First-principles data

Zn2BeS3 (space group P3m1) by PBEsol → static dielectric constant κ 8.6
ZnSiN2 (space group R-3m) by PBEsol → static dielectric constant κ 42.3
LiIS3 (space group P63) by PBEsol → static dielectric constant κ 60.5
Na3ScIn2S6 (space group C2/m) by PBEsol → static dielectric constant κ 15.6